{"compound": "tetragonal Y2PtZn", "space_group": "P4/mmm", "method": "DFT-r2SCAN", "average DOS within approximately ±0.2 eV of the Fermi level [states/eV per atom]": 0.530, "mean carrier speed at the Fermi energy [10⁵ m/s]": 5.144}
{"compound": "monoclinic Ga4GeS8", "space_group": "C2/m", "system": "(110) face, slab thickness = 3.5 Å", "method": "HSEsol", "remark": "doubtful: the cells may differ in a second way, such as a distortion that only some of them made, so their differences needn't come from the stated change", "calculated VBM–CBM gap [eV]": 2.25}